Computed values

HfVN2 (space group P-6m2) (on the lattice of HfNbN2) was studied in DFT-LDA, where its D(E) averaged from about 0.2 eV below to about 0.2 eV above E_F equals 0.470 states/eV per atom and its average Fermi velocity equals 3.018 10⁵ m/s. C2 Ta1 V1 (space group P-6, no. 174) (under 5 GPa pressure) was studied in DFT (PBEsol), where its change in cell volume equals -1.875 %.